Computed values

## BaTa$_2$As$_2$O$_{11}$ (space group No. 166), biaxial ε$_∥$ = -1.2%, (11$\bar{2}$0) plane
GGA-PBEsol results
calculated minimum direct energy gap: 2.780 eV

## Ba$_2$VSbO$_6$ (space group No. 225)
r2SCAN+SOC results
net magnetization: 0.20 μB per atom

## Ti$_2$BC (space group No. 38)
HSE results
DOS near E$_F$ (about ±0.4 eV): 0.266 states/eV per atom
highest Γ-point phonon frequency of the simulation cell: 712.4 cm-1

## scandium orthotantalate (space group No. 30)
MACE-MPA-0+D3(BJ) (machine-learned potential) results
G$_{Hill}$: 71.51 GPa
VRH Young's modulus: 187.6 GPa
ν (Hill average): 0.312
aggregate compressional wave velocity V$_P$: 6.180 km s⁻¹
transverse sound velocity v$_t$ of the polycrystalline aggregate: 3.233 km s⁻¹
elastic Debye temperature θ$_D$: 473.9 K

## MgZnS$_2$ (space group No. 115), biaxial ε$_∥$ = +1%, (001) plane
GGA-PBEsol results
calculated minimum direct energy gap: 2.478 eV

## CdSb$_2$ (space group No. 33)
DFT-LDA results
directional harmonic mean hole mass ⟨1/m$_h$*⟩⁻¹: 0.295 m_e
G$_{Hill}$: 17.65 GPa
VRH Young's modulus: 46.44 GPa
highest Γ-point phonon frequency of the simulation cell: 190.8 cm-1
ν (Hill average): 0.316
aggregate compressional wave velocity V$_P$: 3.375 km s⁻¹

## Li$_2$AgBiBr$_6$ (space group No. 146)
GGA-PBEsol results
ε(0): 14.0

## ZrHfN$_2$ (space group No. 166), in the unit cell of YHfN$_2$
r2SCAN+SOC results
DOS near E$_F$ (about ±0.2 eV): 0.333 states/eV per atom
Fermi-surface average of v$_F$: 7.409 10⁵ m/s

## LaYMn$_2$Co$_2$As$_4$ (space group No. 21), in the unit cell of LaYMn$_2$Co$_2$P$_4$
OFR2 results
DOS near E$_F$ (about ±0.2 eV): 0.484 states/eV per atom

## GaB$_4$P$_4$Sb (space group No. 44)
HISS results
volume per atom: 14.1 Å^3/atom

## BaLaNb$_2$O$_6$ (space group No. 123)
MACE-MPA-0 (machine-learned potential) results
remark: without LO-TO splitting
maximum zone-center phonon frequency (no LO-TO splitting): 623 cm-1

## Ba2LaRuO6 (space group R-3), +1% uniaxial strain along [0001]
PET-OMat-S+D3(BJ) (machine-learned potential) results
remark: not the ground state
E$_{strained}$ − E$_{unstrained}$: 0.486 meV/atom
uniaxial stress σ (positive in tension): 0.974 GPa

## LaGa$_6$Pd (space group No. 123)
BEEF-vdW results
volume per atom: 19.9 Å^3/atom

## Ga$_4$PAs$_2$Bi (space group No. 38)
GGA-PBEsol results
bulk modulus B: 61 GPa

## Ga$_4$AlP$_2$Sb$_3$ (space group No. 160)
SevenNet-0 (machine-learned potential) results
bulk modulus B: 48 GPa

## MgCdZnS$_3$ (space group No. 44)
r²SCAN results
effective mass of electrons: 0.21 m_e

## RuPtZnAl (space group No. 216)
HSE results
remark: without LO-TO splitting
maximum zone-center phonon frequency (no LO-TO splitting): 306 cm-1

## Sc$_2$ZnGeN$_4$ (space group No. 82), biaxial ε$_∥$ = +0.8%, (110) plane
r²SCAN results
ε(0): 11.8

## CdHgS$_2$ (space group No. 115)
Stillinger-Weber (force field) results
remark: without LO-TO splitting
maximum zone-center phonon frequency (no LO-TO splitting): 376 cm-1

## Hf$_3$Se$_2$ (space group No. 139)
HSE06+D3(BJ) results
DOS near E$_F$ (about ±0.4 eV): 0.273 states/eV per atom

## BaTiAs$_2$ (space group No. 194), +3.6% biaxial strain in (0001), no Poisson relaxation
SevenNet-0 (machine-learned potential) results
remark: without LO-TO splitting
maximum zone-center phonon frequency (no LO-TO splitting): 214 cm-1

## Cs2Na2OAt2 (space group I4/mmm)
r2SCAN+rVV10 results
volume per atom: 35.8 Å^3/atom

## Mg$_2$BeZnSe$_4$ (space group No. 121)
mBEEF results
directional harmonic mean hole mass ⟨1/m$_h$*⟩⁻¹: 0.529 m_e

## AuAg$_5$ (space group No. 189)
PET-OMat-S (machine-learned potential) results
volume per atom: 17.9 Å^3/atom